DFT results

Formula  Space group  Case  Method  Remark  Result  expt.
rhombohedral MgHg₆S₇  R3m  -  PET-OMAD-S (machine-learned potential)  -  elastic constant C44 12.21 GPa; Poisson's ratio (Voigt–Reuss–Hill average) 0.389; longitudinal wave velocity of the polycrystalline aggregate 3.338 km s⁻¹; transverse wave speed c_T in a polycrystalline solid 1.425 km s⁻¹; elastic-constant Debye temperature T_D 164.2 K  -
rhombohedral CdSiO₃  R3̄  -  PET-OMat-S (machine-learned potential)  -  elastic constant C44 32.35 GPa; Poisson's ratio (Voigt–Reuss–Hill average) 0.335; longitudinal wave velocity of the polycrystalline aggregate 6.475 km s⁻¹; transverse wave speed c_T in a polycrystalline solid 3.224 km s⁻¹; elastic-constant Debye temperature T_D 487.4 K  -
tetragonal Y₂BiO₂  I4/mmm  -  MACE-MPA-0 (machine-learned potential)  -  elastic constant C44 16.71 GPa; Poisson's ratio (Voigt–Reuss–Hill average) 0.325; longitudinal wave velocity of the polycrystalline aggregate 3.894 km s⁻¹; transverse wave speed c_T in a polycrystalline solid 1.982 km s⁻¹; elastic-constant Debye temperature T_D 241.4 K  Debye temperature 256 K (polycrystal, calorimetric, nominal x = 1.6 sample, low-temperature fit, specific heat)
tetragonal IrPtNi₃Al₅  P4mm  -  SevenNet-l3i5 (machine-learned potential)  -  elastic constant C44 50.90 GPa; Poisson's ratio (Voigt–Reuss–Hill average) 0.401; longitudinal wave velocity of the polycrystalline aggregate 4.924 km s⁻¹; transverse wave speed c_T in a polycrystalline solid 1.998 km s⁻¹; elastic-constant Debye temperature T_D 286.6 K  -
tetragonal In₄NPAs₂  P4̄m2  -  GGA-PBEsol  -  elastic constant C44 36.11 GPa; Poisson's ratio (Voigt–Reuss–Hill average) 0.318; hardness (Vickers, empirical estimate) 4.397 GPa; longitudinal wave velocity of the polycrystalline aggregate 4.376 km s⁻¹; transverse wave speed c_T in a polycrystalline solid 2.259 km s⁻¹; elastic-constant Debye temperature T_D 261.8 K  -
hexagonal Y₃Rh₂LiIn₃  P6̄2m  -  PET-OMAD-S (machine-learned potential)  -  elastic constant C44 50.79 GPa; Poisson's ratio (Voigt–Reuss–Hill average) 0.299; longitudinal wave velocity of the polycrystalline aggregate 4.135 km s⁻¹; transverse wave speed c_T in a polycrystalline solid 2.213 km s⁻¹; elastic-constant Debye temperature T_D 268.5 K  -
tetragonal NbMnPd₆  P4/mmm  -  MACE-MPA-0 (machine-learned potential)  -  elastic constant C44 108.2 GPa; Poisson's ratio (Voigt–Reuss–Hill average) 0.292; longitudinal wave velocity of the polycrystalline aggregate 5.284 km s⁻¹; transverse wave speed c_T in a polycrystalline solid 2.863 km s⁻¹; elastic-constant Debye temperature T_D 381.2 K  -
rhombohedral LuInSe₂  R3m  -  PET-OMAD-S (machine-learned potential)  -  elastic constant C44 22.66 GPa; Poisson's ratio (Voigt–Reuss–Hill average) 0.279; longitudinal wave velocity of the polycrystalline aggregate 3.081 km s⁻¹; transverse wave speed c_T in a polycrystalline solid 1.705 km s⁻¹; elastic-constant Debye temperature T_D 190.6 K  -
Sc2MnAgC  P4/mmm  -  PET-OMat-S (machine-learned potential)  not the ground state  elastic constant C44 51.75 GPa; Poisson's ratio (Voigt–Reuss–Hill average) 0.224; longitudinal wave velocity of the polycrystalline aggregate 5.742 km s⁻¹; transverse wave speed c_T in a polycrystalline solid 3.425 km s⁻¹; elastic-constant Debye temperature T_D 449.5 K  -
rhombohedral Pt₄GeSe₅  R3̄m  -  PET-OMat-S (machine-learned potential)  -  elastic constant C44 58.68 GPa; Poisson's ratio (Voigt–Reuss–Hill average) 0.374; longitudinal wave velocity of the polycrystalline aggregate 3.663 km s⁻¹; transverse wave speed c_T in a polycrystalline solid 1.642 km s⁻¹; elastic-constant Debye temperature T_D 206.4 K  -
tetragonal Ni₉AuPb₂  P4/mmm  -  SevenNet-l3i5 (machine-learned potential)  -  elastic constant C44 71.31 GPa; Poisson's ratio (Voigt–Reuss–Hill average) 0.338; longitudinal wave velocity of the polycrystalline aggregate 4.398 km s⁻¹; transverse wave speed c_T in a polycrystalline solid 2.177 km s⁻¹; elastic-constant Debye temperature T_D 306.5 K  -
trigonal Li₃AcSb₂  P3̄m1  -  SevenNet-l3i5 (machine-learned potential)  -  elastic constant C44 18.37 GPa; Poisson's ratio (Voigt–Reuss–Hill average) 0.317; longitudinal wave velocity of the polycrystalline aggregate 3.336 km s⁻¹; transverse wave speed c_T in a polycrystalline solid 1.728 km s⁻¹; elastic-constant Debye temperature T_D 197.2 K  -
tetragonal RbLiCuSe₂  I4̄m2  -  SevenNet-0 (machine-learned potential)  -  elastic constant C44 9.41 GPa; Poisson's ratio (Voigt–Reuss–Hill average) 0.305; longitudinal wave velocity of the polycrystalline aggregate 2.759 km s⁻¹; transverse wave speed c_T in a polycrystalline solid 1.461 km s⁻¹; elastic-constant Debye temperature T_D 168.6 K  -
hexagonal ordered NaCdGe₀.₅Sn₀.₅  P6̄m2  -  SevenNet-l3i5 (machine-learned potential)  -  elastic constant C44 10.57 GPa; Poisson's ratio (Voigt–Reuss–Hill average) 0.316; longitudinal wave velocity of the polycrystalline aggregate 3.108 km s⁻¹; transverse wave speed c_T in a polycrystalline solid 1.611 km s⁻¹; elastic-constant Debye temperature T_D 185.3 K  -
tetragonal HfFeAl₅  P4/mmm  -  MACE-MPA-0 (machine-learned potential)  -  elastic constant C44 110.6 GPa; Poisson's ratio (Voigt–Reuss–Hill average) 0.235; longitudinal wave velocity of the polycrystalline aggregate 6.834 km s⁻¹; transverse wave speed c_T in a polycrystalline solid 4.021 km s⁻¹; elastic-constant Debye temperature T_D 528.5 K  -
tetragonal Zr₄RhCo₃  P4/mmm  -  MACE-MPA-0 (machine-learned potential)  -  elastic constant C44 28.89 GPa; Poisson's ratio (Voigt–Reuss–Hill average) 0.391; longitudinal wave velocity of the polycrystalline aggregate 4.656 km s⁻¹; transverse wave speed c_T in a polycrystalline solid 1.972 km s⁻¹; elastic-constant Debye temperature T_D 259.5 K  -
hexagonal Ca₃Ta₂O₃S₄  P6₃  -  SevenNet-l3i5 (machine-learned potential)  -  elastic constant C44 19.58 GPa; Poisson's ratio (Voigt–Reuss–Hill average) 0.335; longitudinal wave velocity of the polycrystalline aggregate 4.064 km s⁻¹; transverse wave speed c_T in a polycrystalline solid 2.026 km s⁻¹; elastic-constant Debye temperature T_D 254.1 K  -
Nb4Al3  P6/mmm  -  PET-OMAD-S (machine-learned potential)  -  elastic constant C44 80.05 GPa; Poisson's ratio (Voigt–Reuss–Hill average) 0.256; longitudinal wave velocity of the polycrystalline aggregate 6.367 km s⁻¹; transverse wave speed c_T in a polycrystalline solid 3.644 km s⁻¹; elastic-constant Debye temperature T_D 474.0 K  -
tetragonal HfMn₂Zn₃  P4/mmm  lattice parameters set to HfTi₂Zn₃ values  PET-OMat-S (machine-learned potential)  -  elastic constant C44 66.44 GPa; Poisson's ratio (Voigt–Reuss–Hill average) 0.310  -
cubic NiAgAl₂  Fm3̄m  -  GAM  -  elastic constant C44 91.95 GPa; Poisson's ratio (Voigt–Reuss–Hill average) 0.324  -
cubic ScTaMoIr  F4̄3m  lattice parameters set to TiTaMoIr values  r²SCAN  -  elastic constant C44 95.62 GPa; Poisson's ratio (Voigt–Reuss–Hill average) 0.315; longitudinal wave velocity of the polycrystalline aggregate 5.418 km s⁻¹; transverse wave speed c_T in a polycrystalline solid 2.814 km s⁻¹; elastic-constant Debye temperature T_D 374.7 K  -
tetragonal Fe₂CoPt  I4/mmm  -  PET-OMat-S (machine-learned potential)  -  elastic constant C44 94.45 GPa; Poisson's ratio (Voigt–Reuss–Hill average) 0.312; longitudinal wave velocity of the polycrystalline aggregate 4.154 km s⁻¹; transverse wave speed c_T in a polycrystalline solid 2.172 km s⁻¹; elastic-constant Debye temperature T_D 310.3 K  -
SmLiO2  R-3m  -  MACE-MPA-0 (machine-learned potential)  -  elastic constant C44 5.28 GPa; Poisson's ratio (Voigt–Reuss–Hill average) 0.377  -
trigonal Pu₂O₃  P3̄m1  -  PET-OMat-S (machine-learned potential)  -  elastic constant C44 46.60 GPa; Poisson's ratio (Voigt–Reuss–Hill average) 0.359; longitudinal wave velocity of the polycrystalline aggregate 3.869 km s⁻¹; transverse wave speed c_T in a polycrystalline solid 1.815 km s⁻¹; elastic-constant Debye temperature T_D 249.0 K  -